Simulation summary

Formula; Space group; Case; Functional; Remark; Result
Cu1 La1 Si1; P6_3/mmc; hole transport; r2SCAN + SOC; The undoped crystal's own electrons and holes change the coefficient by 10 μV/K or more up to 10²¹ per cm³ at 300 K, up to 10²¹ at 600 K and up to 10²¹ at 900 K, and the second set's often at heavier doping and lower temperature too. Those values, of which some even have their sign reversed, hang on the overlap, and on giving electrons and holes the same relaxation time. r2SCAN can close a real gap. HSE06 gives these bands no gap; "Seebeck coefficient at 900 K (doping 1e+18 per cm³) -16 μV/K; Seebeck coefficient at 900 K (doping 1e+19 per cm³) -16 μV/K; Seebeck coefficient at 900 K (doping 1e+20 per cm³) -15 μV/K; Seebeck coefficient at 900 K (doping 1e+21 per cm³) -3 μV/K"
Ga7 In5; P1; -; r2SCAN meta-GGA; -; energy above hull 64 meV/atom
amorphous InGaZnO4; -; Cr on In's site; HSE06 hybrid DFT; "this method missed its lab check; a learned potential made the glass"; standard deviation over sites of the vertical level above valence band (charge +3 to +2) 0.40 eV
Bi4Ge3O12(100) [I-43d] deposited on Cu2ZnGeS4(001) [I-42m]; -; -; r2SCAN+rVV10; -; work of separation 0.46 J/m²
Hf2 Mg1 Zr1; P4mm; -; r2SCAN meta-GGA; -; electrons outside the atoms per formula unit 0.05
Au1 Si1 Y1; Pmmm; -; r2SCAN meta-GGA; -; "field gradient Vzz (Au) 36.2 ×10²¹ V/m²; field gradient's asymmetry (Au) 0.05; quadrupole coupling size (Au) 479 MHz; highest NQR line (Au) 240 MHz; field gradient's asymmetry (Si) 0.63"
K6AgF12; R-3; -; r2SCAN meta-GGA; -; magnetic moment 0.1 μB/atom
Hg2 In1 Li2; P4/mbm; -; r2SCAN meta-GGA; -; "quadrupole coupling size (Hg) 101 MHz; highest NQR line (Hg) 55.4 MHz"